With r²SCAN+rVV10, we obtain for the reaction AlMe2(OiPr) → AlC4H10O* + CH3* (AlMe2(OiPr) = isopropoxodimethylaluminium) on amorphous SiO2 surface bearing 4.1 OH groups per nm² (1.45 nm² cell) (remark: this method missed its lab check on barriers; one patch of a glass that a learned potential made; the adsorbed and transition states count from slightly different forms of the surface; the slab has a lower form) an activation barrier (from the adsorbed state) of 3.58 eV. With RPBE, we obtain for Co at the hcp Ru Σ7 (21-30)[0001] symmetric tilt GB (one solute atom per 0.61 nm²) (remark: only its sign in r2SCAN was checked against measurements; the host has moments that may be an artifact) a Rice-Wang change in the work of separation per solute atom (negative if embrittling) (solute at its most stable site on either fracture surface) of -0.28 eV. With r2SCAN, we obtain for the Σ17(223)[1-10] symmetric tilt interface in a bicrystal of fcc Cu (remark: this method missed its lab check) a grain boundary energy of 0.703 J/m² and an excess volume per area of 0.08 Å. With r²SCAN+rVV10, we obtain for the reaction Hf(NMe2)4 → Hf(NMe2)3* + NMe2* (Hf(NMe2)4 = tetrakis(dimethylamido)hafnium) at a full inhibitor layer of p-toluidine (bound by toluidine → C7H8N* + ½ H2; 2.0 per nm²) on pristine W(110) (1.48 nm² cell) (remark: not checked against measurements; an unconfirmed saddle; the inhibitors move aside, over an unknown barrier) a transition-state energy (relative to the separated reactants) of 1.30 eV, an activation barrier (from the adsorbed state) of 2.28 eV and a shift of the transition-state energy by the inhibitor (inhibited less uninhibited surface, each at its best site) of 4.88 eV. With transition-state theory on HSE06-D3(BJ)//r²SCAN+rVV10, we obtain for the reaction [C6H6N]* + GaMe3 → Me* + [C6H6N]GaMe2 (GaMe3 = trimethylgallium) at a full inhibitor layer of aniline (bound by aniline + OH* → C6H6N* + H2O; 4.5 per nm²), less one molecule per cell, on amorphous Al2O3 surface bearing 7.2 OH groups per nm² (1.11 nm² cell, gas at 10 Pa) (remark: not checked against measurements; an unconfirmed saddle; one patch of a glass that a learned potential made; the slab has a lower form; with estimated vibrations) a log10 of the net rate per site in s⁻¹, ignoring competing reactions (150 °C) of -8.8, a log10 of the net rate per site in s⁻¹, ignoring competing reactions (250 °C) of -7.8 and a log10 of the net rate per site in s⁻¹, ignoring competing reactions (350 °C) of -7.0. With HSE06, we obtain for a technetium substitutional (TcSi) in diamond cubic Si (Fd-3m, cubic) (charge 0, spin 1/2, about D2d symmetry, nucleus: Tc with 4 Si at 2.37 Å, part of the defect and with the most spin) (remark: not checked against measurements) a quadrupole coupling eQVzz/h of ⁹⁹Tc of -33.2 MHz and a field-gradient asymmetry η of 0.00. With BEEF-vdW on rev-vdW-DF2 geometries, we obtain for an ordered monolayer of the phosphonic acid C4H11O3P (R-PO(OH)2 → RPO3H* + ½ H2, R = butyl) on clean cobalt (0001) surface (4.76 molecules per nm², 1 per cell) (remark: this kind of calculation missed its lab check; such changes were mostly too negative) a change in work function on coating of -1.54 eV. With r²SCAN with semicore states, we obtain for an O atom (bonded to 4 In at 2.15 to 2.21 Å) in a-InGaZnO4 obtained at a quenching rate of 270 K ps⁻¹ (defect-free, quenched sample 8) (remark: such values missed their lab check; a learned potential made the glass) a quadrupole coupling C_Q of ¹⁷O of -1.66 MHz. With optB88-vdW//rev-vdW-DF2, we obtain for N2* -> 2 N* on Si-terminated NbSi2(10-12) (remark: not checked against measurements; the surface itself rearranges) a reaction energy (each species adsorbed separately) of -2.17 eV. With r²SCAN+rVV10 with HSE06 band edges, we obtain for substitutional bromine on the selenium site (BrSe) in 3R-InSe (on the 3a site with 3 In neighbours at a mean 2.65 Å) (remark: this method missed its lab check) a highest stable charge of 1 e and a lowest stable charge of 0.00 e. Calculations on an excess Ca atom in non-crystalline SiO2 (charge +2, mean over cells) with PBEsol on r²SCAN geometries (remark: not checked against measurements; a learned potential made the glass) yield a barrier to migrate 10 Å from its lowest site of 0.98 eV. With RPBE//r²SCAN+rVV10, we obtain for the removal of one surface atom as PtCl4(g) on Cl-adsorbed Pt(110) (θ = 4.6 Cl/nm², initially adsorbate-free surface) (0.87 nm² cell) (remark: not checked against measurements; an upper bound; its electronic state is in doubt; r2SCAN+rVV10's magnetism here may be an artefact) a removal energy (at the easiest site found, with any ligands taken from the surface) of 5.88 eV. Calculations on one Kr atom in amorphous SiBCN (hydrogen content 8 at.%, cell composition Si28B24N54C8H10) (at one cell's bottleneck, in a ring of 3 Si, 4 B, 1 C and 6 N atoms, centred 1.44 Å from the nearest atom of the undisturbed glass, closest contact Kr to H 2.46 Å, at the transition state) with r²SCAN+rVV10 (remark: the glass is a bond-switching model; bonds of the glass change) yield a Bader charge of Kr of -0.01 e, a largest displacement of an atom of the glass of 1.19 Å and a strain energy of the glass of 2.04 eV. Calculations on BaMg4Si3 (P4/mmm) (r2SCAN structure) with r²SCAN+SOC + Boltzmann transport with a constant mean free path (remark: the same calculation in r2SCAN missed its lab check) yield an apparent carrier density from the size of the mean Hall coefficient at 295 K of 0.100 ×10²² cm⁻³ and a Hall mobility at 295 K per nm of mean free path of 5.36 cm²/(V s). Calculations on the reaction RuO4 → RuO4* (in which the surface's Si-N bond parts) at a full inhibitor layer of HCOOH (bound by HCOOH + NH2* → CHO2* + NH3; 4.3 per nm²) on amorphous Si3N4 with 4.3 NH2 and 4.3 NH per 100 Å² of surface (1.16 nm² cell, gas at 10 Pa) with transition-state theory on optB88-vdW//r²SCAN+rVV10 (remark: not checked against measurements; from a constrained structure, not a true saddle; its edge-sharing tetrahedra may be unusually reactive; one patch of a glass that a learned potential made; other bonds change too; the slab has a lower form; with estimated vibrations) yield a log10 of the rate constant of the reaction from the adsorbed state in s⁻¹ (250 °C) of -23.8. Calculations on amorphous Hf41Si11N48 with one Hf atom replaced by Al (mean over sites) with PBEsol on r²SCAN geometries (remark: not checked against measurements; a learned potential made the glass; some hops differ from the host atom's; sites were chosen for an easy hop of the host's atom) yield a binding energy to a neighbouring Hf vacancy (positive if they attract) of -0.19 eV.